DFT-r2SCAN predicts that iridium gallium silicide (IrGaSi) [Aea2] has a G-modulus of 101 GPa and a Young's modulus E of 255 GPa.
r2SCAN+rVV10 gives Hg2MoO4 [P2/c] a cell volume per atom of 16.2 A^3/atom.
DFT-r2SCAN gives strontium lanthanum oxide (Sr3LaO4) [P4/mmm] a lowest zone-center optical phonon frequency of 87 cm-1 and a frequency of the highest optical mode at q = 0 neglecting LO–TO splitting of 369 cm-1.
DFT-r2SCAN gives lanthanum palladium oxide (La2PdO4) [Cmce] (non-spin-polarized) a density ρ of 7.05 g/cm3 and a cohesive energy of the solid of 6.17 eV per atom. When La2PdO4 (I4/mmm) is measured, the density is 7.177 g/cm³ (powder, X-ray).
DFT-HSE06 predicts that MnGe3O8 [Cmmm] (temperature: 300) (remark: without scattering by spins) has a highest principal lattice thermal conductivity at 300 K from the Peierls–Boltzmann equation with the HSE06 hybrid functional of 52.76 W/m-K, an average lattice thermal conductivity without isotope scattering at 300 K from the Boltzmann transport equation using HSE06 of 42.50 W/m-K, a κ_lat (a axis, 300 K, HSE06 BTE) of 36.70 W/m-K, a lattice thermal conductivity κb at 300 K from HSE06 BTE calculations of 32.83 W/m-K and a BTE-predicted c-direction phonon thermal conductivity κph at 300 K in HSE06 of 52.76 W/m-K.
r2SCAN+U+rVV10 gives chromium vanadium oxide (Cr3VO6) [R32] a cell volume per atom of 9.8 A^3/atom.
DFT-r2SCAN gives YF3 [P-3c1] a formation energy from the elements of -4.46 eV per atom. When YF3 (Pnma) is measured, the formation enthalpy is -1718.8 kJ/mol (298 K).
r2SCAN+rVV10 predicts that a (102)-oriented surface of lanthanum magnesium antimonide (LaMgSb2) [Pbcm] has an E_surf of 0.73 J/m^2.
DFT-r2SCAN gives Ca2OBr2 [Ibam] a compression modulus of 40 GPa.
DFT-r2SCAN predicts that ScAlTeO6 [P42nm] has a net magnetic moment μ of 0.00 μ_B/atom.
DFT-HSE06 gives Ca3PbS4 [I4/mmm] (carriers: both) a HSE06 minimum same-k energy spacing from the lowest conduction band to the next near the conduction band minimum (up to 5 eV) of 1.27 eV, a smallest principal hole effective mass (HSE06) of 0.12 m_0, a hole density-of-states effective mass (HSE06) of 0.78 m_0, an assured valence-band density of states effective mass at the HSE06 level of 0.78 m_0, a p-type Fermi surface complexity factor calculated with the HSE06 hybrid functional of 8.8 and an assured hole Fermi surface complexity factor (HSE06) of 8.8.
r2SCAN+rVV10 gives BiSbSe3S [Cm] a G-modulus of 16 GPa and a Young's modulus E of 40 GPa.
r2SCAN+DMFT at 600 K with a fixed double counting predicts that tetragonal Mn2B (double counting: fixed, bands: r2scan, kelvin: 600) (remark: with mostly assumed scattering) has a paramagnetic DMFT electronic thermal conductivity at 600 K of 35.8 W/m-K.
DFT-r2SCAN gives Li16Cu5Al11 [F-43m] a cell volume per atom of 14.6 A^3/atom.
DFT-HSE06 predicts that sodium indium telluride (NaIn5Te8) [I-4m2] has a calculated energy band gap of 0.83 eV.
DFT-r2SCAN gives tantalum vanadium silicide (TaVSi4) [P6_422] a cell volume per atom of 13.6 A^3/atom.
anisotropic Eliashberg theory in r2SCAN gives ScZrN2 [R-3m] an anisotropic Migdal–Eliashberg critical temperature Tc calculated with r²SCAN of 3.5 K.
DFT-r2SCAN gives NbMo2Al [P42/mmc] a hyperbolic bandwidth of 0.00 eV, a chroma √(a*² + b*²) of 2, a perceptual lightness L* of 80, a color coordinate a* of 2, a CIELAB yellow-blue coordinate b* of -1 and a minimum plasma energy over polarizations of 2.74 eV.
r2SCAN+D4 gives a Hg9Al2Ge4F24(001) slab [P-1] an E_surf of 0.25 J/m^2.
DFT-r2SCAN gives beryllium tungsten nitride (BeWN2) [R3m] a compression modulus of 307 GPa.
DFT-r2SCAN gives SrYMgFeO6 [Pc] a net magnetic moment μ of 0.00 μ_B/atom.
r2SCAN+U gives FeV2O6 [C2/c] (temperature: 300) (remark: without scattering by spins) a phonon thermal conductivity κph in the direction where it is highest, from the Boltzmann equation with r2SCAN+U at 300 K of 3.37 W/m-K, an average lattice thermal conductivity of the isotopically pure crystal at 300 K (BTE, r2SCAN+U) of 2.48 W/m-K, a lattice thermal conductivity along the a axis at 300 K from the Boltzmann transport equation with r2SCAN+U of 3.36 W/m-K, a b-axis κL at 300 K from the phonon BTE with r2SCAN+U of 2.13 W/m-K and a c-axis lattice thermal conductivity at 300 K from the Boltzmann transport equation with r2SCAN+U of 2.17 W/m-K.
anisotropic Eliashberg theory in r2SCAN gives rock salt SnAs an anisotropic Migdal–Eliashberg critical temperature Tc calculated with r²SCAN of 1.7 K. Experiment gives SnAs (Fm-3m) a superconducting temperature of 3.65 K.
a photodiode's simulation (drift-diffusion, with HSE06's gap and AMSET on r2SCAN's bands) gives Al2CS [I-42d] (wavelength: 405, thickness: 400, diameter: 20, bias: 0.8, gap: HSE06, bands: semilocal) a photodiode 3 dB bandwidth of 33.54 GHz, a quantum efficiency η at λ = 405 nm of 0.00 %, a bandwidth-efficiency product of 0.05 GHz and a J_sat of 7434.3 A/cm².
r2SCAN, for the best-conducting or the mean polarisation predicts that barium hafnium nitride (BaHf2N3) [P-3m1] has a photon energy for an interband contribution of 1 to the imaginary permittivity (light polarized along the best-conducting direction or polarization-averaged) of 0.35 eV.
DFT-r2SCAN gives yttrium copper telluride (YCu3Te3) [R-3] a G-modulus of 15 GPa and a Young's modulus E of 42 GPa.
DFT-PBEsol predicts that indium zirconium selenide (InZr3Se4) [Pm-3m] has a net magnetic moment μ of 0.00 μ_B/atom.
DFT-r2SCAN predicts that scandium zirconium carbide (ScZr2C3) [P-3m1] has a cell volume per atom of 13.0 A^3/atom.
r2SCAN+U gives yttrium molybdenum oxide (Y5Mo2O12) [C2] a maximum on-site magnetic moment of 0.71 μB, a magnetization of 0.05 T and a lowest energy among non-FM spin configurations, referenced to FM of 116 meV per magnetic atom.
r2SCAN+U gives aluminum chromium vanadium oxide (AlCr2V3O12) [C2/m] a formation energy from the elements of -2.48 eV per atom.
DFT-HSE06 predicts that gold iridium sulfide (AuIrS2) [R-3m] has a calculated Eg (direct) of 2.50 eV.
r2SCAN with the gap of HSE06, with independent particles gives PbBi2MgTi2O9 [P3c1] a highest principal refractive index n_max (450 nm) of 2.61.